Compound	Theory	Electronic density of states near the Fermi level (within about 0.2 eV) [states/eV per atom]	avg. Fermi velocity vF [10⁵ m/s]
NaCl-type cadmium telluride	DFT-PBEsol	0.440	6.065